Computed values

We ran r²SCAN-D4/SMD//B3LYP-D4 with no outer waters and a literature proton hydration energy on the aqueous half-reaction [WO(OH)2(H2O)3]²⁺ + e⁻ ⇌ [WO(OH)2(H2O)3]⁺ (remark: the same calculation in ωB97M-V/SMD missed its lab check; the method's mean absolute error on like measurements is 0.26 V) and found that its standard reduction potential E° versus the standard hydrogen electrode is 0.18 V.
We ran PBE0-D3(BJ)/SMD//B3LYP-D4 with no outer waters on the aqueous half-reaction [SnCl2(OH)3(H2O)]⁻ + 2 H⁺ + 2 e⁻ ⇌ [SnCl2(OH)]⁻ + 3 H2O (remark: the same calculation in ωB97M-V/SMD missed its lab check; the method's mean absolute error on like measurements is 0.38 V) and found that its standard reduction potential E° versus the standard hydrogen electrode is 0.47 V.
We ran PBE0-D3(BJ)/SMD//B3LYP-D4 with no outer waters on the aqueous half-reaction [CrO3(OH)]⁻ + 2 H2O + 3 H⁺ + 3 e⁻ ⇌ [Cr(OH)4(H2O)2]⁻ (remark: the same calculation in ωB97M-V/SMD missed its lab check; the method's mean absolute error on like measurements is 0.38 V) and found that its standard reduction potential E° versus the standard hydrogen electrode is 0.84 V.
We ran PBE0-D3(BJ)/SMD//B3LYP-D4 with no outer waters and a literature proton hydration energy on the aqueous half-reaction [CeO(H2O)6]²⁺ + e⁻ ⇌ [Ce(OH)2(H2O)5]⁺ (remark: the same calculation in ωB97M-V/SMD missed its lab check; the method's mean absolute error on like measurements is 0.38 V) and found that its standard reduction potential E° versus the standard hydrogen electrode is 0.78 V.
We ran r²SCAN-D4/SMD//B3LYP-D4 with no outer waters and a literature proton hydration energy on the aqueous half-reaction [Ru(C3H2O4)(H2O)4]⁺ + e⁻ ⇌ [Ru(C3H2O4)(H2O)4] (ligand, in any protonation state: malonate) (remark: the same calculation in ωB97M-V/SMD missed its lab check; the method's mean absolute error on like measurements is 0.26 V) and found that its standard reduction potential E° versus the standard hydrogen electrode is -0.19 V.
We ran ωB97M-V/SMD//B3LYP-D4 with no outer waters and a literature proton hydration energy on the aqueous half-reaction [Co(C6H5O7)(H2O)3] + e⁻ ⇌ [Co(C6H5O7)(H2O)3]⁻ (ligand, in any protonation state: citrate) (remark: this method missed its lab check; the method's mean absolute error on like measurements is 0.49 V) and found that its standard reduction potential E° versus the standard hydrogen electrode is 1.43 V.
We ran LC-ωPBE-D3(BJ)/SMD//B3LYP-D4 with no outer waters on the aqueous half-reaction [MoOF2(OH)3]²⁻ + H⁺ + e⁻ ⇌ [MoF2(OH)4]²⁻ (remark: the same calculation in ωB97M-V/SMD missed its lab check; the method's mean absolute error on like measurements is 0.44 V) and found that its standard reduction potential E° versus the standard hydrogen electrode is -0.21 V.
We ran DLPNO-CCSD(T)/CBS//B3LYP-D4 plus ωB97M-V/SMD solvation with no outer waters on the aqueous half-reaction [SnCl2(OH)4]²⁻ + 2 H⁺ + 2 e⁻ ⇌ [SnCl2(OH)2]²⁻ + 2 H2O (remark: the same calculation in ωB97M-V/SMD missed its lab check; the method's mean absolute error on like measurements is 0.29 V) and found that its standard reduction potential E° versus the standard hydrogen electrode is 0.12 V.
We ran ωB97M-V/C-PCM//B3LYP-D4 with no outer waters and a literature proton hydration energy on the aqueous half-reaction [MoF4(H2O)2] + e⁻ ⇌ [MoF4(H2O)2]⁻ (remark: the same calculation in ωB97M-V/SMD missed its lab check; a structure keeps a stray imaginary mode) and found that its standard reduction potential E° versus the standard hydrogen electrode is -0.08 V.
When the aqueous half-reaction [MoCl5(H2O)] + e⁻ ⇌ [MoCl5(H2O)]⁻ is calculated with r²SCAN-D4/SMD//B3LYP-D4 with 12 explicit outer waters (remark: the method's mean absolute error on like measurements is 0.30 V; a species often fell apart among outer waters), the standard reduction potential E° versus the standard hydrogen electrode is 1.23 V.
We ran PBE0-D3(BJ)/SMD//B3LYP-D4 with no outer waters on the aqueous half-reaction [MoO2Cl2(H2O)2] + H⁺ + e⁻ ⇌ [MoOCl2(OH)(H2O)2] (remark: the same calculation in ωB97M-V/SMD missed its lab check; the method's mean absolute error on like measurements is 0.38 V) and found that its standard reduction potential E° versus the standard hydrogen electrode is 0.40 V.
We ran r²SCAN-D4/SMD//B3LYP-D4 with no outer waters and a literature proton hydration energy on the aqueous half-reaction [MoO2(H2O)4]²⁺ + e⁻ ⇌ [MoO(OH)2(H2O)3]⁺ (remark: the same calculation in ωB97M-V/SMD missed its lab check; the method's mean absolute error on like measurements is 0.26 V) and found that its standard reduction potential E° versus the standard hydrogen electrode is 0.75 V.
We ran PBE0-D3(BJ)/SMD//B3LYP-D4 with no outer waters and a literature proton hydration energy on the aqueous half-reaction [Pd(OH)2(H2O)4]²⁺ + 2 e⁻ ⇌ [Pd(OH)2(H2O)2] + 2 H2O (remark: the same calculation in ωB97M-V/SMD missed its lab check; the method's mean absolute error on like measurements is 0.38 V) and found that its standard reduction potential E° versus the standard hydrogen electrode is 1.68 V.
When the aqueous half-reaction [TeO2(OH)4]²⁻ + 2 H⁺ + 2 e⁻ ⇌ [TeO2(OH)2]²⁻ + 2 H2O is calculated with ωB97M-V/C-PCM//B3LYP-D4 with no outer waters (remark: the same calculation in ωB97M-V/SMD missed its lab check), the standard reduction potential E° versus the standard hydrogen electrode is 0.82 V.
We ran ωB97M-V/SMD//B3LYP-D4 with no outer waters on the aqueous half-reaction [SeO3(OH)]⁻ + 2 H⁺ + 2 e⁻ ⇌ [SeO2(OH)]⁻ + H2O (remark: this method missed its lab check; the method's mean absolute error on like measurements is 0.49 V) and found that its standard reduction potential E° versus the standard hydrogen electrode is 0.92 V.
We ran ωB97M-V/SMD//B3LYP-D4 with 12 explicit outer waters on the aqueous half-reaction [Sn(OH)(H2O)5]³⁺ + 2 e⁻ ⇌ [Sn(OH)(H2O)3]⁺ + 2 H2O (remark: the method's mean absolute error on like measurements is 0.19 V) and found that its standard reduction potential E° versus the standard hydrogen electrode is 0.17 V.